Compound, Space group, Case, Theory, Result
Mg3MoN4, "Pmn21, no. 31", -, Boltzmann equation in the hybrid HSE06, coherence (tunnelling) conductivity normalised to total κL at 300 K (HSE06 + BTE) 0.74 %; max/min LTC anisotropy at 300 K (DFT-HSE06 + BTE) 1.26; HSE06 lattice thermal conductivity along the least conductive direction at 300 K 33.09 W m-1 K-1; average phonon linewidth as a percentage of frequency at 300 K from a BTE calculation at the HSE06 level 0.67 %; HSE06-BTE ⟨κl⟩ at 300 K 38.28 W m-1 K-1
Pd12Te, "R-3, no. 148", (4-3-11) facet, PBEsol, surface energy per unit area 1.50 J/m^2
BMn2O4, "P21/c, no. 14", -, r2SCAN+U, B0 139 GPa
Ca3O8Ta2, "I41/a, no. 88", (101) facet, r²SCAN, surface energy per unit area 0.96 J/m^2
Ca3UO6, P21/c, -, HSE06, calculated band-gap energy 4.07 eV
AuNi2O6Te, "P1, no. 1", -, r2SCAN+U, modulus of rigidity 48 GPa; Young modulus 129 GPa
NTi3, "R-3c, no. 167", -, r²SCAN, "phonon-limited resistivity at 300 K along the most conductive direction (r2SCAN, with any spin-orbit correction) 53.91 uOhm cm"
AlAs3Ca3, "Pnma, no. 62", -, r2SCAN+rVV10, calculated EP at the smallest direct gap 0.00 eV